{"compound": "gaseous Fe(dmbd)(CO)3⁻", "system": "doublet, rearranged, anion of: tricarbonyl(2,3-dimethylbutadiene)iron", "method": "ωB97X-D3(BJ)", "Hirshfeld charge on Fe [e]": -0.06, "Hirshfeld spin population on the Fe atom": 0.99}